According to r2SCAN, TaMoIr2 [P4/mmm, tetragonal] has an average Bader volume of Ta of 12.2 Å^3, an average Bader volume of Mo of 13.3 Å^3 and an average Bader volume of Ir of 17.8 Å^3. At the r2SCAN level, AuInGeSe3 [Cmcm] shows an average Bader volume of Au of 25.7 Å^3, an average Bader volume of In of 16.8 Å^3, an average Bader volume of Ge of 18.4 Å^3 and an average Bader volume of Se of 28.0 Å^3. At the r²SCAN+U level, Sr5Cr3F19 [P1] shows an average Bader volume of Sr of 16.7 Å^3, an average Bader volume of Cr of 7.5 Å^3 and an average Bader volume of F of 13.9 Å^3. According to r²SCAN+rVV10, C36H36Fe2O2S2Sn [P1, triclinic] has an average Bader volume of Fe of 10.1 Å^3, an average Bader volume of Sn of 17.0 Å^3, an average Bader volume of H of 6.6 Å^3, an average Bader volume of C of 11.1 Å^3, an average Bader volume of O of 18.0 Å^3 and an average Bader volume of S of 16.8 Å^3. At the r²SCAN+rVV10 level, Na2Ba5Br12 [C2/m, monoclinic] shows an average Bader volume of Na of 9.3 Å^3, an average Bader volume of Ba of 28.4 Å^3 and an average Bader volume of Br of 43.4 Å^3. According to r²SCAN+rVV10, PtSiBi [R-3m] has an average Bader volume of Pt of 24.5 Å^3, an average Bader volume of Si of 11.0 Å^3 and an average Bader volume of Bi of 28.8 Å^3. At the r2SCAN level, VWMo6 [P4/mmm, tetragonal] shows an average Bader volume of V of 10.8 Å^3, an average Bader volume of W of 16.8 Å^3 and an average Bader volume of Mo of 15.9 Å^3. At the r²SCAN+rVV10 level, CaGa2Se4 [Cccm, orthorhombic] shows an average Bader volume of Ca of 14.8 Å^3, an average Bader volume of Ga of 13.4 Å^3 and an average Bader volume of Se of 32.8 Å^3. At the r²SCAN+rVV10 level, Fr2AuI7 [I4/mmm, tetragonal] shows an average Bader volume of Fr of 50.3 Å^3, an average Bader volume of Au of 21.7 Å^3 and an average Bader volume of I of 48.0 Å^3. At the r²SCAN+rVV10 level, Na2Li2TiSe4 [I-42m, tetragonal] shows an average Bader volume of Na of 11.0 Å^3, an average Bader volume of Li of 3.9 Å^3, an average Bader volume of Ti of 10.9 Å^3 and an average Bader volume of Se of 50.6 Å^3. According to r2SCAN, Ho11In6Si4 [I4/mmm] has an average Bader volume of Ho of 18.5 Å^3, an average Bader volume of In of 31.6 Å^3 and an average Bader volume of Si of 31.9 Å^3. According to r²SCAN+rVV10, Tl2Ca2USe6 [C2/m] has an average Bader volume of Tl of 31.5 Å^3, an average Bader volume of Ca of 13.9 Å^3, an average Bader volume of U of 18.7 Å^3 and an average Bader volume of Se of 36.5 Å^3. According to r2SCAN, La3CuAl2O9 [P-3m1, trigonal] has an average Bader volume of La of 16.9 Å^3, an average Bader volume of Cu of 6.9 Å^3, an average Bader volume of Al of 3.0 Å^3 and an average Bader volume of O of 11.4 Å^3. According to r²SCAN+rVV10, C18H20O4 [P-1, triclinic] has an average Bader volume of C of 9.4 Å^3, an average Bader volume of H of 6.4 Å^3 and an average Bader volume of O of 13.3 Å^3. According to r2SCAN, SrLa2Ag6 [P6/mmm, hexagonal] has an average Bader volume of Sr of 19.8 Å^3, an average Bader volume of La of 24.1 Å^3 and an average Bader volume of Ag of 26.6 Å^3. At the r²SCAN+rVV10 level, CaLaAgTe3 [P21/m, monoclinic] shows an average Bader volume of Ag of 21.5 Å^3, an average Bader volume of Ca of 15.6 Å^3, an average Bader volume of La of 23.0 Å^3 and an average Bader volume of Te of 44.1 Å^3.